Q: What does PBE give for the (001) intermetallic PdNi surface [Pmmn] (16.2-Å-thick slab)?
A: The E_vac − E_F is 4.63 eV.